First-principles data

ordered W0.5Mo0.5(100) surface (space group Cmmm), 11.0 Å film
functional: DFT (PBE)
work function φ: 4.02 eV

trogtalite (CoSe2), (001)-oriented surface, 8.8 Å film
functional: DFT (PBEsol)
work function φ: 4.72 eV